Calculated properties

| formula | space group | case | method | remark | result |
|---|---|---|---|---|---|
| Cs₂MoO₂S₂ | C2/c, #15 | under biaxial strain of -1.2% in the (001) plane | vdW-DF | - | strain energy E_s 1.076 meV/atom; average in-plane normal stress (+ tensile, − compressive) -0.493 GPa |
| Cs2SrF4 | I4/mmm | +1% biaxial strain in the (001) plane | r²SCAN+rVV10+SOC | - | strain energy E_s 1.127 meV/atom; average in-plane normal stress (+ tensile, − compressive) 0.758 GPa |
| MgZnO₂ | P6̄m2, #187 | uniaxial strain ∥ [11̄00]: +0.8% | DFT (PBEsol) | - | strain energy E_s 0.190 meV/atom; applied uniaxial stress (σ > 0 for tension) 0.758 GPa |
| SrPdH₄ | Immm, #71 | +3% shear deformation between [001] and [100] | PET-OMAD-S (machine-learned potential) | - | strain energy E_s 0.256 meV/atom; shearing stress 0.221 GPa |
| MgHgBeS₃ | Imm2, #44 | under biaxial strain of -4.5% in the (001) plane | DFT (PBEsol) | - | strain energy E_s 20.55 meV/atom; average in-plane normal stress (+ tensile, − compressive) -3.815 GPa |
| InAlO₃ | R3m, #160 | under biaxial strain of -3.6% in the (112̄0) plane | DFT (r2SCAN) | - | strain energy E_s 29.09 meV/atom; average in-plane normal stress (+ tensile, − compressive) -11.37 GPa |
| sulfur trioxide | P2₁/c, #14 | under biaxial strain of +3% in the (010) plane | PET-OMAD-S+D3(BJ) (machine-learned potential) | - | strain energy E_s 1.323 meV/atom; average in-plane normal stress (+ tensile, − compressive) 0.445 GPa |
| SrAl2Te4 | P4/nbm | -1% biaxial strain in the (110) plane | DFT (r2SCAN) | - | strain energy E_s 1.411 meV/atom; average in-plane normal stress (+ tensile, − compressive) -0.680 GPa |
| InGaS2 | R3m | +1% uniaxial strain along [0001], other dimensions held | r²SCAN+D3(BJ) | - | strain energy E_s 0.237 meV/atom; applied uniaxial stress (σ > 0 for tension) 0.310 GPa |
| Zr₄CdGa | I422, #97 | uniaxial strain ∥ [110]: +1% | MACE-MPA-0 (machine-learned potential) | - | strain energy E_s 0.461 meV/atom; applied uniaxial stress (σ > 0 for tension) 0.681 GPa |
| TiNH | F4̄3m, #216 | +3% shear deformation between [001] and [110] | DFT (PBEsol) | - | strain energy E_s -0.736 meV/atom; shearing stress 0.709 GPa |
| B3 magnesium telluride | - | uniaxial strain ∥ [001]: -1.2% | DFT (LDA) | - | strain energy E_s 0.292 meV/atom; applied uniaxial stress (σ > 0 for tension) -0.234 GPa |
| β-sodium disulfide | - | under biaxial strain of +2% in the (0001) plane | PET-OMat-S (machine-learned potential) | - | strain energy E_s 3.817 meV/atom; average in-plane normal stress (+ tensile, − compressive) 1.302 GPa |
| Ir5Al4Ge | P4/mmm | +2% uniaxial strain along [110], other dimensions held | hybrid DFT (HSE06) | - | strain energy E_s 6.646 meV/atom; applied uniaxial stress (σ > 0 for tension) 7.566 GPa |
| rock-salt InN | Fm-3m | +3% uniaxial strain along [110] | GFN1-xTB (tight binding) | - | strain energy E_s 6.059 meV/atom; applied uniaxial stress (σ > 0 for tension) 4.285 GPa |
| zinc-blende gallium antimonide | F4̄3m, #216 | under biaxial strain of +1.5% in the (110) plane | DFT (PBEsol) | - | strain energy E_s 4.180 meV/atom; average in-plane normal stress (+ tensile, − compressive) 1.572 GPa |
| CdZn5SSe5 | Cm | +2.4% shear strain between [001] and [010] | Stillinger-Weber (force field) | - | strain energy E_s 1.294 meV/atom; shearing stress 0.746 GPa |
| Ba4As2HBr | R-3m | -1.5% biaxial strain in the (0001) plane | DFT (r2SCAN) | - | strain energy E_s 2.352 meV/atom; average in-plane normal stress (+ tensile, − compressive) -0.721 GPa |
| CsPbTlCl₆ | P312, #149 | under biaxial strain of -1% in the (112̄0) plane | DFT (r2SCAN) | - | strain energy E_s 0.195 meV/atom; average in-plane normal stress (+ tensile, − compressive) -0.077 GPa |
| In2Al2NP3 | Amm2 | -1.5% biaxial strain in the (001) plane | MACE-MPA-0+D3(BJ) (machine-learned potential) | - | strain energy E_s 2.405 meV/atom; average in-plane normal stress (+ tensile, − compressive) -1.308 GPa |
| molybdenum dinitride | P6̄m2, #187 | -3% equibiaxial strain in (0001), other strain components zero | PET-MAD-S 1.6 (machine-learned potential) | - | strain energy E_s 46.48 meV/atom; average in-plane normal stress (+ tensile, − compressive) -28.89 GPa |
| CsPdBr₃ | C2/m, #12 | +4.5% equibiaxial strain in (100), other strain components zero | DFT (PBEsol) | - | strain energy E_s 7.373 meV/atom; average in-plane normal stress (+ tensile, − compressive) 0.617 GPa |
| delafossite silver indium oxide | - | under biaxial strain of +0.8% in the (112̄0) plane | DFT (r2SCAN) | - | strain energy E_s 1.448 meV/atom; average in-plane normal stress (+ tensile, − compressive) 2.100 GPa |
| CaY₂SnO₆ | R3, #146 | +4.5% equibiaxial strain in (101̄0), other strain components zero | DFT (r2SCAN) | - | strain energy E_s 48.24 meV/atom; average in-plane normal stress (+ tensile, − compressive) 11.25 GPa |
| ZrSn₂S₃Se₃ | P3m1, #156 | +1% equibiaxial strain in (0001), other strain components zero | PET-OMat-S+D3(BJ) (machine-learned potential) | - | strain energy E_s 2.095 meV/atom; average in-plane normal stress (+ tensile, − compressive) 1.360 GPa |
| Li7TaO6 | R3 | -1.2% biaxial strain in the (0001) plane | DFT (PBEsol) | - | strain energy E_s 1.525 meV/atom; average in-plane normal stress (+ tensile, − compressive) -2.266 GPa |
| Li3Cl2At | Imm2 | +2.4% biaxial strain in the (001) plane | DFT (PBEsol) | - | strain energy E_s 0.677 meV/atom; average in-plane normal stress (+ tensile, − compressive) 0.159 GPa |
| Ga₂AlN₂P | Imm2, #44 | under biaxial strain of +1% in the (100) plane | MACE-MPA-0 (machine-learned potential) | - | strain energy E_s 1.889 meV/atom; average in-plane normal stress (+ tensile, − compressive) 2.143 GPa |
| BaSrAl₂Ga₂O₈ | P3̄, #147 | under biaxial strain of +0.5% in the (0001) plane | DFT (PBEsol) | - | strain energy E_s 0.478 meV/atom; average in-plane normal stress (+ tensile, − compressive) 1.092 GPa |
| SrCaIr4Ge4 | Cmmm | +1.5% biaxial strain in the (001) plane, other dimensions held | PET-OMat-S (machine-learned potential) | - | strain energy E_s 6.169 meV/atom; average in-plane normal stress (+ tensile, − compressive) 3.314 GPa |
| montroydite (mercuric oxide) | - | +3.38% shear deformation between [100] and [001] | vdW-DF-cx | doubtful: it relaxed to a cell whose proportions differ from the given one's by over 8% | strain energy E_s 1.285 meV/atom; shearing stress 0.830 GPa |
| AgTaCl₆ | R3̄, #148 | under biaxial strain of +1.5% in the (0001) plane | DFT (r2SCAN) | - | strain energy E_s 0.990 meV/atom; average in-plane normal stress (+ tensile, − compressive) 0.395 GPa |